Computed values

| Crystal | Space group | Method | Phonon-assisted absorption coefficient α just above E_g [per cm] | Indirect (phonon-assisted) absorption coefficient 0.2 eV above the bandgap at 10 K [per cm] |
|---|---|---|---|---|
| In2GeCl6 | Fm-3m, no. 225 | perturbation theory for phonon-assisted absorption (PBEsol, moved to HSE06's band edges) | 81.5 | 16.7 |